When W$_{2}$Sr$_{3}$O$_{9}$ in R$\bar{3}$c is calculated with r2SCAN meta-GGA, the effective mass of electrons is 4.20 m0.